DFT results

At the r2SCAN on HSE06 geometries level, the B_N defect in hexagonal BN (at the measured lattice, charge +1, spin 1/2, about C1 symmetry, nucleus: B with 2 N at 1.41 to 1.44 Å and 1 B at 1.83 Å, 1.83 Å from the atom with the most spin) (remark: the state is in doubt) shows a ¹¹B nuclear quadrupole coupling eQV_zz/h of 3.64 MHz and a ∫(ρ↑ − ρ↓) dV over the atom's Voronoi cell of 0.189 electrons. According to HSE06, a nearest-neighbor N_C–B_C pair in 3C-SiC (3C polytype, charge +1, spin 1/2, about Cs symmetry, nucleus: B with 4 Si at 1.91 to 1.98 Å, part of the defect and with the most spin) has a ¹¹B nuclear quadrupole coupling eQV_zz/h of 1.98 MHz, an electric field gradient asymmetry parameter of 0.06, a ∫(ρ↑ − ρ↓) dV over the atom's Voronoi cell of 0.323 electrons, a site-projected net spin of s character (PAW sphere) of 0.009 electrons and a PAW-sphere p spin population of the atom of 0.187 electrons.